First-principles data

| Formula | System | Functional | Remark | Result |
|---|---|---|---|---|
| the reaction BH3* → BH2* + H* on Mo(321) precovered with 1.8 acac per nm² | 1.67 nm² cell, acac: acetylacetonate | harmonic transition-state theory on RPBE//rev-vdW-DF2 | the layer has a lower arrangement that the search missed | log10 of the forward rate constant in s⁻¹ (200 °C) 13.0; log10 of the forward rate constant in s⁻¹ (300 °C) 13.1; log10 of the forward rate constant in s⁻¹ (400 °C) 13.1; log10 of the backward rate constant in s⁻¹ (300 °C, per site at unit coverages) 10.5 |
| surface reaction CH2C* + O* ⟶ CHC* + OH* on the Ir(100) slab | - | harmonic transition-state theory on r2SCAN+rVV10//rev-vdW-DF2 | the same calculation in rev-vdW-DF2 missed its lab check on barriers; a stray imaginary mode, so a lower structure may lie near | log10 of the forward rate constant in s⁻¹ (200 °C, per site at unit coverages) 4.4; log10 of the forward rate constant in s⁻¹ (300 °C, per site at unit coverages) 6.0; log10 of the forward rate constant in s⁻¹ (400 °C, per site at unit coverages) 7.1; log10 of the backward rate constant in s⁻¹ (300 °C, per site at unit coverages) 2.1 |
| reaction Ru(C2H5)Cp(CO)2* → Ru(cyclo[CCHCHCHCH])(C2H5)(CO)2* + H* on Ru(10-15) precovered with 4.1 C2H5 per nm² | A = 1.69 nm² | harmonic transition-state theory on RPBE//rev-vdW-DF2 | the barrier may be far too high, as the path may not begin at the reactant's lowest pose; may be too fast, as any rise to the separated fragments isn't counted; the reactant is unbound in this method, so this means little | log10 of the forward rate constant in s⁻¹ (200 °C) -2.8; log10 of the forward rate constant in s⁻¹ (300 °C) 0.0; log10 of the forward rate constant in s⁻¹ (400 °C) 1.9 |
| the reaction Rh(cod)(Cp)* → Rh(Cp)* + cod* on Rh(211) | cod: 1,5-cyclooctadiene | harmonic transition-state theory on rev-vdW-DF2 | this method missed its lab check on barriers; an adsorbate's ring lies on the surface, and has nearly left its metal; DFT didn't follow the whole path | log10 of the forward rate constant in s⁻¹ (200 °C) 8.7; log10 of the forward rate constant in s⁻¹ (300 °C) 9.5; log10 of the forward rate constant in s⁻¹ (400 °C) 10.0; log10 of the backward rate constant in s⁻¹ (300 °C, per site at unit coverages) -4.2 |